* zinc selenide (P6₃mc, #186), uniaxially strained by -0.8% along [112̄0]: PET-MAD-S 1.6+D3(BJ) (machine-learned potential) E_strain 0.403 meV/atom, σ_uniaxial (tensile > 0) -0.704 GPa
* CoCu₂SiTe₄ (I4̄2m, #121): DFT (r2SCAN) (remark: not the ground state) average volume per atom 26.0 Å³ per atom
* Gd2BiO2 (I4/mmm): PET-OMat-S (machine-learned potential) average volume per atom 21.4 Å³ per atom
* In₂CuAuSi₄ (P3m1, #156): PET-MAD-S 1.6 (machine-learned potential) (remark: without LO-TO splitting) maximum zone-center phonon frequency (no LO-TO splitting) 290 1/cm
* Pt₃MnY₂Si₄ (P4̄m2, #115): DFT (PBEsol) C33 243.6 GPa, C44 71.61 GPa, Poisson's ratio (Voigt–Reuss–Hill average) 0.324, longitudinal sound velocity vl (polycrystalline) 5.242 km s⁻¹, isotropic aggregate VS 2.674 km s⁻¹, elastic Debye temperature θD 351.1 K
* AgNCO (Pm, #6): rev-vdW-DF2 median energy of optical transitions 5.177 eV
* CaB6 (Pm-3m), on the lattice of BaB6: DFT (r2SCAN) Poisson's ratio (Voigt–Reuss–Hill average) 0.206, longitudinal sound velocity vl (polycrystalline) 9.806 km s⁻¹, isotropic aggregate VS 5.963 km s⁻¹, elastic Debye temperature θD 879.2 K [measured: unstrained CaB6 (Pm-3m): Debye temperature = 1085 K]
* ordered KBr₀.₅I₀.₅ (P4/mmm, #123): vdW-DF3-opt2 elastic Debye temperature θD 155.8 K
* In₄Au₄PdNi₃Pt₄ (I4mm, #107): hybrid DFT (HSE06) electronic density of states near the Fermi level (within about 0.4 eV) 0.276 states/eV per atom
* Pd₂CaSrO₆ (Amm2, #38), uniaxially strained by -2.4% along [010]: DFT (PBEsol) average volume per atom 11.5 Å³ per atom
* Co₂TiGe (P4₂/mmc, #131): SOGGA net spin moment 0.39 μ_B/atom [measured: Co2TiGe (L2_1, Fm-3m): saturation moment per atom = 0.485 μB]
* PtNiW₂ (P4/mmm, #123): DFT (PBEsol) electronic density of states near the Fermi level (within about 0.4 eV) 0.829 states/eV per atom, relative energy vs. Pmmm ordering 2.961 meV/atom
* Li₂GeI₄ (I4/mmm, #139): BEEF-vdW average volume per atom 38.0 Å³ per atom
* HgMg₄S₂Te₃ (Cm, #8): DFT (PBEsol) hole eff. mass (directional harmonic avg.) 0.584 m_e
* Zr3PtNiAgAl3 (P-6): PBEsol+DMFT maximum long-time d-shell magnetic moment in the paramagnetic phase 0.039 μB, largest unscreened (instantaneous) d-shell local moment 1.004 μB, m*/m_band 1.015
* LuFeGa5 (P4/mmm): PBEsol+SOC electronic density of states near the Fermi level (within about 0.2 eV) 0.425 states/eV per atom
* ordered Cd₀.₂₅Mg₀.₇₅S (Pmm2, #25): DFT (PBEsol) average volume per atom 23.1 Å³ per atom
* Zn₄Lu (I4/mmm, #139): PET-OMAD-S (machine-learned potential) bulk elastic modulus 82 GPa
* CdAu5P (P4/mmm): DFT (PBEsol) bulk elastic modulus 138 GPa
* NaClF (I4/mmm, #139): DFT (r2SCAN) average volume per atom 17.0 Å³ per atom
* Cu₂HgBaP₂ (P3̄m1, #164): DFT (PBEsol) average volume per atom 19.0 Å³ per atom
* GeSb4S7 (P-3m1), +0.75% biaxial strain in the (0001) plane: r2SCAN+rVV10 E_strain 0.905 meV/atom, average of the two in-plane principal stresses (tension taken as positive) 0.867 GPa
* Zn₃Mn₂Zr (P4/mmm, #123), -3% biaxial strain parallel to (001), zero out-of-plane strain: DFT (PBEsol) calculated energy gap 0.00 eV
* InAg2Sb (P4/mmm): DFT (PBEsol) electronic density of states near the Fermi level (within about 0.2 eV) 0.448 states/eV per atom, mean magnitude of the group velocity on the Fermi surface 8.963 10⁵ m/s